* trigonal SrBeAsH [P3m1, no. 156]: PBEsol (remark: without LO-TO splitting) highest phonon wavenumber at q = 0 (without LO–TO splitting) 1433 1/cm
* Na2In2GeSe6 [Cc], neutral Na-on-In antisite (site 2 of 2), 44-atom cell: Hartree-Fock net magnetic moment of the simulation cell (spin only) 2 μ_B, maximum local spin moment 0.582 μ_B
* monoclinic ordered MoSe0.5S1.5 [Pm, no. 6], freestanding sheet, 2L: mTASK (remark: doubtful) conduction band minimum below the vacuum level 4.5 eV
* tetragonal Ti2MoNi [P4/mmm, no. 123], (110)-oriented surface, 4.4 Å slab: PBEsol+DMFT largest long-lived d-shell local moment in the paramagnetic state 0.150 μ_B, largest unscreened (instantaneous) d-shell local moment 1.787 μ_B, mass enhancement m*/m 1.204
* monoclinic FeCo11 [C2, no. 5], C_Co (site 4 of 4), sublattice concentration 1/33: PBEsol DOS within ~0.4 eV of EF 1.085 states/eV per atom, spin polarization P close to the Fermi level -38.14 %, maximum local spin moment 2.482 μ_B
* cubic Mo12Sn3Pb [Fm-3, no. 202]: PBEsol DOS within ~0.4 eV of EF 0.581 states/eV per atom, alloy formation enthalpy from the Pm-3n parent compounds Mo3Sn and Mo3Pb -0.340 meV per atom
* triclinic Ti6Cr2C3N5 [P1, no. 1], F_N (site 4 of 5), sublattice concentration 1/10: HSE06 (remark: doubtful: it includes the strain energy of another functional's geometry) substitution energy -0.2 eV
* tetragonal ordered Sr2.5Ca0.5Zn2 [P4/mmm, no. 123]: PBEsol formation enthalpy -0.1 eV/atom
* rhombohedral RbRuF6 (rubidium hexafluororuthenate(V)) [R-3m, no. 166], (11-20)-oriented surface, 7.8 Å slab: PBEsol maximum local spin moment 1.707 μ_B
* cubic Cu2O (copper(I) oxide) [Pn-3m, no. 224], In_Cu, sublattice concentration 1/32: HSE06 calculated largest Eg near the Fermi energy 1.821 eV, calculated energy of the lowest unoccupied state relative to the highest occupied state 1.821 eV; vs experiment: undoped Cu2O (cubic, Pn-3m): band gap 2.17 eV (298 K)
* hexagonal Pd6Sn2Si [P-62m, no. 189]: PBEsol volume per atom 16 Å3/atom
* orthorhombic Mn5Co [Cmmm, no. 65], (100)-oriented surface, 7.0 Å slab: SevenNet-l3i5 (machine-learned potential) surface energy σ 2.6 J/m^2
* Heusler TaCo2Al, Hg_Al, sublattice concentration 1/8: r2SCAN substitution energy 2.6 eV
* rhombohedral Hf2Zr2MoC5 [R3m, no. 160], neutral Hf_Zr (site 1 of 2), vs. pure elements, 30 atoms/cell: PET-OMAD-S (machine-learned potential) (remark: doubtful: the cells may differ in a second way, such as a distortion that only some of them made, so their differences needn't come from the stated change) defect formation enthalpy ΔHf -0.1 eV
* trigonal Ca6Pt2Au [P-31m, no. 162]: r2SCAN DOS within ~0.4 eV of EF 0.495 states/eV per atom
* VW8 [I4/mmm]: HSEsol DOS within ~0.2 eV of EF 0.306 states/eV per atom